First-principles data

monolayer PtSe2 on Zn(10-10) by r2SCAN+rVV10 => vacuum-level shift ΔE_vac upon sheet adsorption 0.428 eV
B2 CaCd by r²SCAN => energy liberated by reaction with solid Al 0.35 eV per Al atom, mass of Al taken up in step 1 relative to initial sample mass 17.7 %
cubic ZrO2(111) covered by V2O5(001) by r2SCAN+rVV10 with HSE06 band edges => valence band offset ΔEv (positive if lower in ZrO2) -1.76 eV, conduction band offset ΔEc (positive if lower in ZrO2) -3.93 eV
AlB2(10-12)/Sr3P4(010) by r2SCAN+rVV10 (remark: this method failed a lab check: work of separation) => work per unit area to separate the interface into two free surfaces 1.14 J m⁻²
Al0.6Si0.4N1.13/GaN interface by dielectric-dependent PBE0 (remark: a learned potential made the glass) => calculated gate dielectric bandgap 4.25 eV
PdCu3(100)/AgYTe2(001) by r2SCAN+rVV10 => shortest interatomic distance across the interface 2.59 angstrom, dipole-induced potential shift at the interface 0.771 eV
CaTe(100)/ZnSnSb2(100) by r2SCAN+rVV10 => work per unit area to separate the interface into two free surfaces 0.302 J m⁻², shortest interatomic distance across the interface 3.21 angstrom, dipole-induced potential shift at the interface -0.102 eV
Bi(0001)–single-layer SnS interface by r2SCAN+rVV10 with HSE06 band edges (remark: this method failed a lab check: a barrier's change between two contacts, against spectra) => barrier height ΦBn 0.960 eV, barrier height ΦBp 1.18 eV